| crystal | symmetry | case | functional | calculated energy gap [eV] |
|---|---|---|---|---|
| RbBeBr2Cl | Cmc2_1, orthorhombic | - | DD-RSH-CAM | 7.81 |
| PtPdNi2Si2 | P4mm, tetragonal | - | DFT (PBEsol) | 0.00 |
| MgZnSSe | R3m, rhombohedral | -1.6% isotropic strain within the (10-10) plane | DFT-LDA | 1.98 |
| ScAl2N3 | Immm, orthorhombic | - | DFT-LDA | 1.20 |
| K3BrCl2F6 | C2/m, monoclinic | - | HSE06 hybrid DFT | 4.91 |
| NaAgCdGeSe4 | I-4, tetragonal | -0.5% axial strain in the [100] direction | GW (G0W0 from HSE06) | 2.23 |
| CsLiTeO4 | F-43m, cubic | - | v2-sregTM | 3.25 |
| Sc2FePd | P4/mmm, tetragonal | - | HSE06 hybrid DFT | 0.00 |